DFT results

Calculations on a (110)-oriented TiO₂/SiO₂ superlattice in the rutile structure (1 and 1 cation planes in turn, stress-free, space group Pmm2, the ideal rutile cell's axes a ≤ b, single domain at 0 K and fixed strain) with DFT-PBEsol (remark: the same calculation in r2SCAN+rVV10 missed its lab check; the cell is polar, so this may be a frozen ferroelectric's response; undoped rutile TiO2 comes out much too soft) yield a lowest principal static dielectric constant of 26.2, an intermediate principal static dielectric constant of 40.0 and a highest principal value of the static permittivity tensor of 40.9.
Calculations on tricarbonyl(cycloheptatriene)molybdenum adsorbed on amorphous Si₃N₄ with 4.3 NH₂ and 4.3 NH per 100 Å² of surface (in-plane cell area 1.16 nm²) with ωB97M-V//r2SCAN+rVV10 (remark: not checked against measurements; one patch of a glass that a learned potential made; the slab has a lower form) yield an energy of molecular adsorption, with negative values meaning bound of -0.96 eV.
With CCSD(T)//ωB97X-D3(BJ), we obtain for gaseous RuO2(OH) (name: hydroxodioxoruthenium) (remark: not checked against measurements) a vertical ionization potential of 10.27 eV, an adiabatic ionisation energy of 9.84 eV, an electron affinity at the fixed neutral geometry of 2.37 eV, an EA_ad of 2.84 eV and an E(neutral) − E(anion) at the anion's equilibrium geometry of 2.94 eV.
With DFT (r2SCAN), we obtain for the point defect Mo_Si in Si-I (uncharged, 2 unpaired e⁻) an on-site IFC of Mo (isotropic) of 13.7 eV/Å².
With r2SCAN on r2SCAN+rVV10 geometries, we obtain for the reaction Al-O + NH3 → Al-NH2 + H-O of one molecule with one Al-O bond in vitreous HfAl₂O₅ (single 1.8 Å bond picked for low TS energy, attacked Al 4-fold coordinated by O, leaving O 3-fold coordinated by Al with its other bonds at 120° and 131° to this one) (remark: barely checked against measurements; a learned potential made the glass; other bonds change too; probably about 0.2 eV too low, to judge by coupled cluster on molecules; the search is unsure in glasses with a metal; includes a lasting rearrangement of the glass) an ETS (vs. free gas + empty glass) of 0.89 eV.
With LDA on rescaled PBEsol geometries, we obtain for the ledge along [001] on the (110)-oriented surface of WSi₂ (C11b structure, unreconstructed, one layer high, from the vicinal (530) surface with terraces 9.1 Å wide) (remark: the same calculation in r2SCAN+rVV10 missed its lab check) a step formation energy E_step per unit cell along the step of 1150 meV and a ledge energy per unit length of 147.6 meV/Å.
With ωB97M(2)//PBE0-D3(BJ), we obtain for the gas-phase reaction TiCl3(acac) → TiCl3 + acac (acac: acetylacetonato) (remark: not checked against measurements) a ΔH_diss(298 K) of the bond of 376.0 kJ/mol.
With r2SCAN+rVV10, we obtain for the reaction Ge-O + H2O → Ge-OH + H-O of one molecule with one Ge-O bond in amorphous GeO2 (at one 1.77 Å bond picked for a low transition state and for a low product, with the attacked Ge bonded to 4 O, and the leaving O to 2 Ge at an angle of 114° to the bond) (remark: this method missed its lab check on reaction energies; a learned potential made the glass) a ΔrG at 25 °C and gas partial pressures of 1 bar each of -0.34 eV, a ΔrG at 400 °C and gas partial pressures of 1 bar each of 0.26 eV and a ΔrG at 900 °C and gas partial pressures of 1 bar each of 1.03 eV.
With r2SCAN ΔSCF on r2SCAN+rVV10 geometries, we obtain for a Xe atom (bonded to Ni of the surface) of reacted XeF2 (split into Xe (on Ni) and 2 × F (on Si)) on bare Pnma-NiSi(010) (shortest cell edge along b) (surface coverage 0.89 nm⁻²) (remark: not checked against measurements; the thin slab distorts; the surface is metastable, as it has a lower form; other products may be lower) a work-function-corrected Xe 3d5/2 binding energy shift vs. Xe with 2 bonded F neighbours in XeF₂ vapour (Φ of the adsorbate-free surface added) of -4.70 eV, an initial-state Xe 3d5/2 binding energy shift (vs. Xe bound to 2 F in gaseous XeF₂, work function of the adsorbate-free surface added) of -2.55 eV and a screening contribution to the Xe 3d5/2 binding energy shift with respect to Xe bound to 2 F in gaseous XeF₂, with the work function of the adsorbate-free surface added of -2.15 eV.
With r2SCAN+rVV10, we obtain for MeSH adsorbed on α-quartz SiO2(0001) with 9.7 geminal silanols per nm² (adsorbed without dissociation, 0.70/nm²) (remark: this method missed its lab check) an E_slab+ads − E_slab − E_ads,free of -0.38 eV.
Calculations on an H atom (neighbours Ga at 1.61 Å (which has 3 O), Ga at 1.77 Å (5 O); nearest O at 2.33 and 2.56 Å) at an O vacancy holding one H (charge +1; as H on metal; the missing O was bonded to 3 Ga; nearest metals Ga at 1.7 Å, Ga at 1.9 Å, Ga at 2.1 Å, Ga at 3.3 Å and Ga at 3.4 Å) in amorphous Ga2O3 with DFT (r2SCAN) (remark: such values missed their lab check, which had only other elements; a learned potential made the glass) yield a ²H quadrupolar coupling constant (C_Q) of 0.083 MHz and an EFG asymmetry parameter η of 0.42.
With r2SCAN+rVV10, we obtain for a T-phase (P42/nmc) HfO₂ (110) film with 8 layers of metal ions and vacuum on both sides (each surface loses 2 O per 26 Å² cell and gains 2 F per O lost, hkl referred to a 3.6 × 3.6 × 5.2 Å cell) (remark: not checked against measurements; it may have no barrier to the lower form; only metastable) an average bond length of 2-fold coordinated F at the surface with the higher vacuum level of 2.10 Å, a mean Bader charge on F atoms coordinated to 2 cations on the higher-vacuum-level face of -0.73 e, an average bond length of 3-fold coordinated O at the surface with the higher vacuum level of 2.09 Å and a mean Bader charge on O atoms coordinated to 3 cations on the higher-vacuum-level face of -1.31 e.